Relaxed structures from a DFT study of SiH4 adsorbed on Si-terminated Mo3Si(110) precovered with 5.9 I per nm²

They can include metastable forms and reference structures, such as a clean host or a free molecule. Learned potentials proposed many of the starting structures, and made any amorphous part.

A slab (H4I8Mo48Si25), relaxed in rev-vdW-DF2 with the first 32 atoms held:
85
Lattice="11.9807 0 0 -3.9936 11.2955 0 0 0 27.5" pbc="T T F"
Si 5.99 0 6
Si 9.984 1.412 6
Si 1.997 2.824 6
Si 5.99 4.236 6
Si -1.997 5.648 6
Si 1.997 7.06 6
Si 5.99 8.472 6
Si -1.997 9.884 6
Mo 0.499 0.706 6.865
Mo 3.494 0.706 6.865
Mo -0.499 3.53 6.865
Mo 8.486 3.53 6.865
Mo 4.493 6.354 6.865
Mo 7.488 6.354 6.865
Mo 0.499 9.178 6.865
Mo 3.494 9.178 6.865
Mo 7.987 0.706 7.729
Mo 5.99 2.118 7.729
Mo 3.994 3.53 7.729
Mo 1.997 4.942 7.729
Mo 0 6.354 7.729
Mo -1.997 7.766 7.729
Mo 7.987 9.178 7.729
Mo 5.99 10.589 7.729
Mo 1.498 2.118 8.594
Mo 10.483 2.118 8.594
Mo 6.489 4.942 8.594
Mo 9.485 4.942 8.594
Mo 2.496 7.766 8.594
Mo 5.491 7.766 8.594
Mo -1.498 10.589 8.594
Mo 1.498 10.589 8.594
Si 11.975 0 9.44
Si 3.992 1.418 9.439
Si 7.981 2.824 9.439
Si -0.002 4.242 9.44
Si 3.988 5.648 9.44
Si 7.985 7.065 9.44
Si -0.006 8.471 9.44
Si 3.992 9.889 9.44
Mo 9.419 0.627 10.324
Mo 6.542 0.795 10.324
Mo 5.426 3.451 10.323
Mo 2.549 3.618 10.324
Mo 1.432 6.275 10.324
Mo -1.445 6.443 10.324
Mo -2.562 9.099 10.323
Mo 6.542 9.266 10.323
Mo 1.997 0.704 11.124
Mo 0.002 2.119 11.124
Mo 9.983 3.528 11.123
Mo 7.988 4.943 11.124
Mo 5.99 6.352 11.124
Mo 3.995 7.766 11.124
Mo 1.997 9.175 11.124
Mo 0.002 10.59 11.124
Mo 4.386 1.946 12.127
Mo 7.614 2.276 12.128
Mo 0.394 4.771 12.126
Mo 3.619 5.099 12.128
Mo 8.379 7.596 12.127
Mo -0.373 7.925 12.128
Mo 4.386 10.419 12.128
Mo 7.613 10.747 12.127
Si 5.998 0.058 12.696
Si 9.931 1.386 12.695
Si 2.005 2.882 12.697
Si 5.938 4.21 12.696
Si -1.993 5.707 12.695
Si 1.944 7.033 12.697
Si 5.997 8.53 12.696
Si -2.05 9.858 12.696
I 11.226 0.446 14.838
I 3.334 1.97 14.836
I 7.234 3.27 14.84
I -0.687 4.806 14.834
I 3.231 6.085 14.843
I 7.314 7.624 14.84
I -0.757 8.921 14.84
I 3.321 10.449 14.84
H 1.407 3.637 17.467
H 1.284 1.237 17.855
H -0.746 2.578 17.872
Si 0.703 2.56 18.221
H 0.865 2.787 19.684

A slab (H4I8Mo48Si25), relaxed in rev-vdW-DF2 with the first 32 atoms held:
85
Lattice="11.9807 0 0 -3.9936 11.2955 0 0 0 27.5" pbc="T T F"
Si 5.99 0 6
Si 9.984 1.412 6
Si 1.997 2.824 6
Si 5.99 4.236 6
Si -1.997 5.648 6
Si 1.997 7.06 6
Si 5.99 8.472 6
Si -1.997 9.884 6
Mo 0.499 0.706 6.865
Mo 3.494 0.706 6.865
Mo -0.499 3.53 6.865
Mo 8.486 3.53 6.865
Mo 4.493 6.354 6.865
Mo 7.488 6.354 6.865
Mo 0.499 9.178 6.865
Mo 3.494 9.178 6.865
Mo 7.987 0.706 7.729
Mo 5.99 2.118 7.729
Mo 3.994 3.53 7.729
Mo 1.997 4.942 7.729
Mo 0 6.354 7.729
Mo -1.997 7.766 7.729
Mo 7.987 9.178 7.729
Mo 5.99 10.589 7.729
Mo 1.498 2.118 8.594
Mo 10.483 2.118 8.594
Mo 6.489 4.942 8.594
Mo 9.485 4.942 8.594
Mo 2.496 7.766 8.594
Mo 5.491 7.766 8.594
Mo -1.498 10.589 8.594
Mo 1.498 10.589 8.594
Si 4 1.412 9.44
Si 7.989 2.818 9.44
Si 0.006 4.236 9.439
Si 3.995 5.642 9.44
Si 7.993 7.06 9.44
Si 0.002 8.466 9.44
Si 3.999 9.884 9.44
Si -3.992 11.29 9.44
Mo 9.432 0.618 10.323
Mo 6.556 0.785 10.324
Mo 5.439 3.442 10.324
Mo 2.562 3.609 10.323
Mo 1.445 6.266 10.324
Mo -1.432 6.433 10.324
Mo -2.548 9.089 10.324
Mo 6.556 9.256 10.324
Mo 1.997 0.708 11.123
Mo -0.002 2.117 11.124
Mo 9.984 3.532 11.124
Mo 7.985 4.941 11.124
Mo 5.99 6.356 11.124
Mo 3.992 7.765 11.124
Mo 1.997 9.179 11.124
Mo -0.002 10.589 11.124
Mo 4.367 1.962 12.126
Mo 7.595 2.29 12.128
Mo 0.374 4.784 12.127
Mo 3.599 5.112 12.127
Mo 8.361 7.609 12.127
Mo -0.393 7.937 12.128
Mo 4.368 10.432 12.127
Mo 7.594 10.76 12.127
Si 6.044 0.024 12.695
Si 9.977 1.354 12.696
Si 2.049 2.851 12.696
Si 5.983 4.178 12.696
Si -1.944 5.674 12.695
Si 1.989 7.001 12.696
Si 6.043 8.498 12.696
Si -2.004 9.826 12.696
I 4.757 0.955 14.836
I 8.661 2.26 14.84
I 0.744 3.796 14.84
I 4.663 5.079 14.839
I 8.745 6.613 14.84
I 0.672 7.908 14.84
I 4.75 9.437 14.84
I -3.321 10.736 14.837
H 2.145 1.208 17.416
H 3.509 3.206 17.676
Si 2.428 2.383 18.289
H 1.192 3.205 18.428
H 2.863 1.909 19.633

A slab (H4I8Mo48Si25), relaxed in rev-vdW-DF2 with the first 32 atoms held:
85
Lattice="11.9807 0 0 -3.9936 11.2955 0 0 0 27.5" pbc="T T F"
Si 5.99 0 6
Si 9.984 1.412 6
Si 1.997 2.824 6
Si 5.99 4.236 6
Si -1.997 5.648 6
Si 1.997 7.06 6
Si 5.99 8.472 6
Si -1.997 9.884 6
Mo 0.499 0.706 6.865
Mo 3.494 0.706 6.865
Mo -0.499 3.53 6.865
Mo 8.486 3.53 6.865
Mo 4.493 6.354 6.865
Mo 7.488 6.354 6.865
Mo 0.499 9.178 6.865
Mo 3.494 9.178 6.865
Mo 7.987 0.706 7.729
Mo 5.99 2.118 7.729
Mo 3.994 3.53 7.729
Mo 1.997 4.942 7.729
Mo 0 6.354 7.729
Mo -1.997 7.766 7.729
Mo 7.987 9.178 7.729
Mo 5.99 10.589 7.729
Mo 1.498 2.118 8.594
Mo 10.483 2.118 8.594
Mo 6.489 4.942 8.594
Mo 9.485 4.942 8.594
Mo 2.496 7.766 8.594
Mo 5.491 7.766 8.594
Mo -1.498 10.589 8.594
Mo 1.498 10.589 8.594
Si 3.989 1.419 9.424
Si 7.979 2.821 9.433
Si -0.002 4.242 9.445
Si 7.988 7.061 9.431
Si 0.005 8.46 9.429
Si 3.991 9.884 9.438
Si 4.003 5.659 9.455
Si 7.97 11.285 9.456
Mo 9.428 0.636 10.319
Mo 6.543 0.791 10.327
Mo 5.419 3.444 10.326
Mo 2.531 3.627 10.315
Mo 1.449 6.249 10.331
Mo -1.417 6.421 10.326
Mo -2.565 9.113 10.302
Mo 6.532 9.241 10.353
Mo 1.997 0.704 11.109
Mo 0.008 2.13 11.125
Mo 9.986 3.526 11.141
Mo 7.985 4.944 11.08
Mo 1.998 9.163 11.116
Mo -0.003 10.581 11.103
Mo 5.995 6.382 11.165
Mo 4.011 7.782 11.171
Mo 4.365 1.906 12.093
Mo 7.616 2.282 12.124
Mo 8.357 7.655 12.07
Mo -0.363 7.945 12.092
Mo 4.402 10.43 12.091
Mo 7.603 10.72 12.146
Mo 3.62 5.064 12.211
Mo 0.367 4.751 12.266
Si 5.981 0.033 12.681
Si 9.926 1.384 12.7
Si 2.01 2.86 12.682
Si 6.005 4.238 12.65
Si -1.979 5.655 12.667
Si 1.943 7.016 12.708
Si -2.057 9.844 12.696
Si 6.065 8.586 12.89
H 4.134 4.551 13.817
H 2.153 7.227 14.447
Si 3.219 5.976 14.545
I 8.674 6.558 14.675
I 11.278 0.639 14.798
I 3.298 1.881 14.811
I 7.096 3.114 14.828
I -0.555 9.022 14.787
I 3.297 10.476 14.777
I -0.055 4.478 15.007
H 4.391 6.758 15.004
H 2.577 5.216 15.644
I 6.108 8.511 15.675

A slab (H4I8Mo48Si25), relaxed in rev-vdW-DF2 with the first 32 atoms held:
85
Lattice="11.9807 0 0 -3.9936 11.2955 0 0 0 27.5" pbc="T T F"
Si 5.99 0 6
Si 9.984 1.412 6
Si 1.997 2.824 6
Si 5.99 4.236 6
Si -1.997 5.648 6
Si 1.997 7.06 6
Si 5.99 8.472 6
Si -1.997 9.884 6
Mo 0.499 0.706 6.865
Mo 3.494 0.706 6.865
Mo -0.499 3.53 6.865
Mo 8.486 3.53 6.865
Mo 4.493 6.354 6.865
Mo 7.488 6.354 6.865
Mo 0.499 9.178 6.865
Mo 3.494 9.178 6.865
Mo 7.987 0.706 7.729
Mo 5.99 2.118 7.729
Mo 3.994 3.53 7.729
Mo 1.997 4.942 7.729
Mo 0 6.354 7.729
Mo -1.997 7.766 7.729
Mo 7.987 9.178 7.729
Mo 5.99 10.589 7.729
Mo 1.498 2.118 8.594
Mo 10.483 2.118 8.594
Mo 6.489 4.942 8.594
Mo 9.485 4.942 8.594
Mo 2.496 7.766 8.594
Mo 5.491 7.766 8.594
Mo -1.498 10.589 8.594
Mo 1.498 10.589 8.594
Si 11.975 0 9.44
Si 3.992 1.418 9.44
Si 7.981 2.824 9.44
Si -0.002 4.242 9.439
Si 3.988 5.648 9.44
Si 7.986 7.065 9.44
Si -0.006 8.471 9.439
Si 3.992 9.89 9.44
Mo 9.418 0.627 10.325
Mo 6.542 0.794 10.324
Mo 5.425 3.451 10.324
Mo 2.548 3.618 10.324
Mo 1.432 6.275 10.324
Mo -1.445 6.442 10.324
Mo -2.562 9.099 10.324
Mo 6.542 9.266 10.323
Mo 1.997 0.704 11.124
Mo 0.002 2.12 11.123
Mo 9.984 3.529 11.124
Mo 7.989 4.943 11.124
Mo 5.99 6.352 11.124
Mo 3.996 7.767 11.124
Mo 1.997 9.176 11.124
Mo 0.002 10.59 11.124
Mo 4.386 1.947 12.128
Mo 7.612 2.276 12.127
Mo 0.392 4.771 12.128
Mo 3.619 5.098 12.128
Mo 8.38 7.596 12.127
Mo -0.372 7.924 12.126
Mo 4.385 10.418 12.128
Mo 7.613 10.746 12.125
Si 5.997 0.059 12.696
Si 9.93 1.389 12.695
Si 2.004 2.883 12.697
Si 5.937 4.21 12.697
Si -1.99 5.707 12.696
Si 1.945 7.034 12.696
Si 5.998 8.53 12.696
Si -2.05 9.857 12.697
I 11.214 0.459 14.833
I 3.316 1.97 14.841
I 7.231 3.27 14.84
I -0.675 4.802 14.841
I 3.237 6.095 14.84
I 7.317 7.626 14.842
I -0.748 8.909 14.835
I 3.322 10.448 14.841
H -2.602 10.61 17.399
H -2.788 8.267 18.029
H 7.22 9.695 18.049
Si -3.292 9.643 18.3
H -3.016 10.004 19.719

A slab (H4I8Mo48Si25), relaxed in rev-vdW-DF2 with the first 32 atoms held:
85
Lattice="11.9807 0 0 -3.9936 11.2955 0 0 0 27.5" pbc="T T F"
Si 5.99 0 6
Si 9.984 1.412 6
Si 1.997 2.824 6
Si 5.99 4.236 6
Si -1.997 5.648 6
Si 1.997 7.06 6
Si 5.99 8.472 6
Si -1.997 9.884 6
Mo 0.499 0.706 6.865
Mo 3.494 0.706 6.865
Mo -0.499 3.53 6.865
Mo 8.486 3.53 6.865
Mo 4.493 6.354 6.865
Mo 7.488 6.354 6.865
Mo 0.499 9.178 6.865
Mo 3.494 9.178 6.865
Mo 7.987 0.706 7.729
Mo 5.99 2.118 7.729
Mo 3.994 3.53 7.729
Mo 1.997 4.942 7.729
Mo 0 6.354 7.729
Mo -1.997 7.766 7.729
Mo 7.987 9.178 7.729
Mo 5.99 10.589 7.729
Mo 1.498 2.118 8.594
Mo 10.483 2.118 8.594
Mo 6.489 4.942 8.594
Mo 9.485 4.942 8.594
Mo 2.496 7.766 8.594
Mo 5.491 7.766 8.594
Mo -1.498 10.589 8.594
Mo 1.498 10.589 8.594
Si 3.992 1.41 9.44
Si 7.979 2.826 9.429
Si 0.005 4.243 9.434
Si 8.001 7.077 9.447
Si 0.018 8.462 9.425
Si 3.982 9.888 9.427
Si 7.971 11.276 9.447
Si 3.997 5.66 9.451
Mo 9.416 0.626 10.314
Mo 6.524 0.814 10.326
Mo 5.413 3.47 10.322
Mo 2.563 3.612 10.311
Mo -1.424 6.441 10.318
Mo -2.541 9.131 10.34
Mo 6.53 9.226 10.346
Mo 1.463 6.235 10.354
Mo 2 0.688 11.13
Mo -0.01 2.106 11.087
Mo 9.986 3.537 11.128
Mo 7.995 4.963 11.083
Mo 2 9.176 11.098
Mo -0.009 10.584 11.142
Mo 5.989 6.368 11.154
Mo 4.004 7.767 11.156
Mo 7.642 2.319 12.108
Mo 8.381 7.698 12.105
Mo -0.374 7.97 12.07
Mo 4.373 10.408 12.075
Mo 7.583 10.679 12.105
Mo 4.396 2.029 12.23
Mo 0.34 4.702 12.208
Mo 3.592 4.997 12.296
Si 1.968 2.815 12.6
Si 5.967 0.057 12.672
Si 9.946 1.383 12.668
Si 6.04 4.241 12.671
Si -1.986 5.694 12.661
Si 2.039 6.988 12.692
Si 5.998 8.489 12.874
Si -2.012 9.889 12.859
H 4.577 1.968 14.042
H 3.26 5.077 14.064
Si 3.824 3.461 14.41
I 0.729 7.916 14.713
I 11.122 0.461 14.781
I 7.559 3.172 14.815
I 8.896 6.75 14.772
I 3.342 10.616 14.752
I 0.02 4.274 14.95
H 2.593 3.032 15.151
I 5.46 7.737 15.327
I -1.486 10.628 15.333
H 4.82 3.798 15.467

A slab (H4I8Mo48Si25), relaxed in rev-vdW-DF2 with the first 32 atoms held:
85
Lattice="11.9807 0 0 -3.9936 11.2955 0 0 0 22.5" pbc="T T F"
Si 5.99 0 6
Si 9.984 1.412 6
Si 1.997 2.824 6
Si 5.99 4.236 6
Si -1.997 5.648 6
Si 1.997 7.06 6
Si 5.99 8.472 6
Si -1.997 9.884 6
Mo 0.499 0.706 6.865
Mo 3.494 0.706 6.865
Mo -0.499 3.53 6.865
Mo 8.486 3.53 6.865
Mo 4.493 6.354 6.865
Mo 7.488 6.354 6.865
Mo 0.499 9.178 6.865
Mo 3.494 9.178 6.865
Mo 7.987 0.706 7.729
Mo 5.99 2.118 7.729
Mo 3.994 3.53 7.729
Mo 1.997 4.942 7.729
Mo 0 6.354 7.729
Mo -1.997 7.766 7.729
Mo 7.987 9.178 7.729
Mo 5.99 10.589 7.729
Mo 1.498 2.118 8.594
Mo 10.483 2.118 8.594
Mo 6.489 4.942 8.594
Mo 9.485 4.942 8.594
Mo 2.496 7.766 8.594
Mo 5.491 7.766 8.594
Mo -1.498 10.589 8.594
Mo 1.498 10.589 8.594
Si 4.001 1.411 9.427
Si 7.98 2.823 9.43
Si 0.009 4.252 9.446
Si 7.971 7.071 9.435
Si 0.003 8.467 9.426
Si 7.983 11.288 9.433
Si 3.991 5.657 9.457
Si 3.991 9.871 9.455
Mo 9.422 0.609 10.319
Mo 6.568 0.777 10.324
Mo 5.412 3.463 10.319
Mo 2.552 3.62 10.3
Mo -1.438 6.437 10.31
Mo -2.578 9.094 10.319
Mo 6.526 9.277 10.343
Mo 1.467 6.29 10.355
Mo 2.012 0.715 11.117
Mo -0.003 2.124 11.106
Mo 9.979 3.529 11.1
Mo 7.983 4.953 11.107
Mo 5.969 6.346 11.136
Mo -0.001 10.572 11.079
Mo 3.988 7.765 11.188
Mo 2.006 9.169 11.162
Mo 4.366 1.96 12.082
Mo 7.634 2.29 12.087
Mo 0.417 4.81 12.12
Mo 8.358 7.567 12.114
Mo -0.378 7.906 12.077
Mo 7.647 10.818 12.162
Mo 3.547 5.018 12.289
Mo 4.395 10.472 12.286
Si 2.029 2.895 12.633
Si -2.022 9.866 12.649
Si 9.95 1.377 12.66
Si 5.93 4.22 12.691
Si -1.998 5.688 12.677
Si 5.985 8.527 12.707
Si 2.009 11.289 12.668
Si 1.968 7.044 12.867
H 3.424 5.329 14.063
I 4.634 0.84 14.737
I 7.386 3.398 14.755
I -0.743 4.732 14.82
I 7.21 7.588 14.813
I -0.982 8.726 14.762
I -0.053 0.299 14.877
H 2.486 2.748 14.999
I 4.383 10.727 15.023
Si 3.134 4.104 15.082
I 2.435 7.719 15.348
H 4.465 3.957 15.732
H 2.211 4.904 15.925
